1. bare anatase TiO2(101), surface Ti atom (bonded to 5 O, and to F of the adsorbate; 0.8 Å below the adsorbate-free surface's top heavy atom) beside intact adsorbed CHF3, coverage 0.86 per nm²: r²SCAN ΔSCF on r²SCAN+rVV10 geometries (remark: its lab check passed, but had no case like this; less sure for a transition metal in a compound) core-level Ti 2p3/2 binding-energy shift (relative to the substrate's own line) -0.03 eV, initial-state part of the Ti 2p3/2 shift (relative to the substrate's own line) -0.28 eV, final-state (screening) part of the Ti 2p3/2 shift (relative to the substrate's own line) 0.25 eV
2. bare TiN(100), surface Ti atom (bonded to 5 N and H; 0.1 Å below the adsorbate-free surface's top heavy atom; one of 3 alike) beside the adsorbed product of the step SiH3(NSi2H6) → SiH3* + NSi2H6*, coverage 0.86 per nm²: PBEsol ΔSCF on r²SCAN+rVV10 geometries (remark: its lab check passed, but had no case like this; the program warned about the relaxation's electronic state; the product may have lower forms) core-level Ti 2p3/2 binding-energy shift (relative to the substrate's own line) 0.01 eV
3. clean (001)-oriented C54 TiSi2 surface, surface Ti atom (bonded to 8 Si, and to Cl of the adsorbate; level with the adsorbate-free surface's top heavy atom; one of 3 alike) beside reacted WCl5 (split into Cl4W (on Si and Ti) and Cl (on Ti)), coverage 0.64 per nm²: PBEsol ΔSCF on r²SCAN+rVV10 geometries (remark: its lab check passed, but had no case like this; the thin slab distorts; the surface is metastable, as it has a lower form; other products may be lower) core-level Ti 2p3/2 binding-energy shift (relative to the substrate's own line) 0.57 eV
4. bare (10-10) facet of hexagonal wurtzite ZnO, Ti atom (in Cl2Ti; bonded to 2 Cl, and to 4 O of the surface) of the adsorbed product of the step TiCl3* → TiCl2* + Cl* (earlier: TiCl4 dissociates at its bond to Cl), coverage 0.75 per nm²: HSE06 ΔSCF on r²SCAN+rVV10 geometries (remark: not checked against measurements; the product may have lower forms; less sure, as electrons probably drifted into a level that the hole pulls down; less sure for a transition metal in a compound) core-level Ti 2p3/2 binding-energy shift (relative to Ti bonded to 4 Cl in gaseous TiCl4) -1.94 eV